DFT (PBEsol) gives the (11-20) surface of Cr2SbTe6 (P-31m) (3.5 Å film) (remark: not the ground state) a surface formation energy of 0.5 J/m2.

DFT (PBEsol) gives the (100) surface plane of In3Al2P5 (C2) (t_film = 9.0 Å) a surface formation energy of 1.4 J/m2.

PBEsol+DMFT predicts that Ta4NiP (P4/mcc) has a max. long-lived d moment (PM state) of 0.059 μ_B, a largest instantaneous d-shell magnetic moment of 1.091 μ_B and a mass enhancement factor of 1.041.

DFT (PBEsol) gives the (11-20) surface plane of Hf3O (P6_322) (t_film = 13.8 Å) a calculated VBM–CBM gap of 0.0 eV.